SrPd3O6 (Cmmm) was studied in r2SCAN, where its average Sr Bader charge equals 1.61 e, its average Pd Bader charge equals 1.32 e and its average O Bader charge equals -0.93 e.
Within r2SCAN, titanium vanadium germanide (Ti3V2Ge3) (P63/mcm) is found to have a distance between nearest vanadium atoms of 2.53 Å and a distance between the nearest titanium and germanium atoms of 2.56 Å.
Within r2SCAN, Fe2GeSi (P4/mmm) is found to have a Si-site V_zz of -0.02 ×10²¹ V/m².
Within r2SCAN, barium palladium protactinium oxide (Ba3Pd2PaO9) (P-3m1) is found to have a modulus of the Pd atomic spin moment with SO coupling of 0.29 μ_B.
Sr8Sb5Te (I-4) was studied in r2SCAN+rVV10, where its electron occupation of the 5p subshell per tellurium atom equals 5.3 and its band center ε_5p − E_F of occupied Te states equals -2.44 eV.
Ca2Pd4ZnSn3 (P-4m2) was studied in r2SCAN, where its lightness (L*) equals 83, its CIELAB red-green coordinate a* equals -2, its colour coordinate b* equals 10 and its CIELAB chroma C* equals 10.
In the lab, Pb3(AsO4)2 (P21/c) shows a refractive index of 2.14 (at 589 nm). Pb3(AsO4)2 (lead(II) arsenate) (R-3m) was studied in r2SCAN shifted to the HSE06 gap, where its static refractive index n(0) equals 2.13, its electronic dielectric constant equals 4.56, its refractive index at 589 nm equals 2.20, its birefringence in the long-wavelength limit equals 0.041, its birefringence Δn at 589 nm equals 0.044 and its V-number equals 25.
VPN3 (Amm2) was studied in r2SCAN, where its real permittivity ε′ at 633 nm equals 6.1 and its imaginary dielectric function ε_2(633 nm) equals 5.7.
Cs2LiAgSe2 (Ibam) was studied in r2SCAN+rVV10, where its average volume of cesium atoms by Bader partitioning equals 37.0 Å^3, its average volume of lithium atoms by Bader partitioning equals 3.9 Å^3, its average volume of silver atoms by Bader partitioning equals 20.9 Å^3 and its average volume of selenium atoms by Bader partitioning equals 37.6 Å^3.
Within r2SCAN, titanium gallium tin nitride (Ti4GaSnN2) (P-6m2) is found to have a volume of 14 Å3/atom.
Within r2SCAN, the Pd-Ag-Au compound Pd5Ag2Au5 (C2/m) is found to have a modulus of rigidity of 39.9 GPa, a Young modulus of 110 GPa, a transverse contraction ratio of 0.38, a density of 14.7 g/cc, a hydrostatic bulk modulus of 156 GPa and a universal anisotropic index of 1.4.
cesium manganese sulfide (Cs4MnS4) (P42/nmc) was studied in r2SCAN+rVV10, where its effective mass of holes in the a–b plane equals 1.6 m_0 and its m*_h,∥c equals 4.3 m_0.
promethium thulium sulfide (PmTm3S6) (P21/m) was studied in HSE06 (remark: 4f levels left out), where its theoretical energy gap equals 1.8 eV.
Within r2SCAN, the La-Y-Ir-Al compound LaYIr2Al (Imm2) is found to have a La 5d contribution to N(E_F) in states per eV per La atom of 0.44, a La 4f contribution to N(E_F) in states per eV per La atom of 0.052, an Y 4d contribution to N(E_F) in states per eV per Y atom of 0.52, an Ir 5d contribution to N(E_F) in states per eV per Ir atom of 0.27 and an Al 3p contribution to N(E_F) in states per eV per Al atom of 0.36.
Measurements on Re7B3 (P63mc) find a density of 18.629 g/cm³ (X-ray) and a bulk modulus of 390 GPa (high-pressure X-ray diffraction). Within r2SCAN, rhenium boride (Re7B3) (P63mc) is found to have a modulus of rigidity of 155 GPa, a Young modulus of 410 GPa, a transverse contraction ratio of 0.32, a density of 18.6 g/cc, a hydrostatic bulk modulus of 389 GPa and a universal anisotropic index of 0.04.
gadolinium silver selenide (GdAgSe2) (I41md) was studied in r2SCAN+rVV10, where its E(VB) − E(VB−1) in the spin channel of the valence-band maximum equals 0.00 eV.
potassium cerium dysprosium sulfide (K3CeDy3S8) (R-3m) was studied in HSE06 (remark: 4f levels left out), where its theoretical minimum direct band gap equals 2.60 eV.
Within r2SCAN+rVV10 shifted to the HSE06 gap, rubidium cerium dysprosium selenide (Rb3CeDy3Se8) (R-3m) is found to have a static refractive index n(0) of 2.28, an electronic dielectric constant of 5.18, a refractive index at 589 nm of 2.52, a birefringence in the long-wavelength limit of 0.202, a birefringence Δn at 589 nm of 0.381 and a direct absorption edge (α = 1 μm⁻¹) of 2.36 eV.
Within r2SCAN, the Ni-Rh-Zn compound Ni2RhZn (I4/mmm) is found to have an average Ni Bader charge of 0.02 e, an average Rh Bader charge of -0.42 e and an average Zn Bader charge of 0.38 e.
Within r2SCAN, PbCdOCl2 (P21/c) is found to have a heat of formation of -1.4 eV atom⁻¹.
Within HSE06, CuC3N7H4 (P-1) is found to have a theoretical minimum direct band gap of 2.62 eV.
Sc2RhGa8 (P4/mmm) was studied in r2SCAN, where its absorption cross section per unit volume of a small sphere in water from 400 to 700 nm equals 11 μm²/μm³ and its absorption cross section per unit volume of a small sphere in water from 700 to 1350 nm equals 4.1 μm²/μm³.
the Ag-Au-In-Sn compound AgAu7In2Sn2 (I4/mmm) was studied in r2SCAN, where its heat of formation equals -0.1 eV atom⁻¹.
barium iron tin fluoride (BaFeSn2F8) (P-1) was studied in HSE06, where its theoretical minimum direct band gap equals 3.45 eV and its theoretical energy gap including spin-orbit interaction equals 3.41 eV.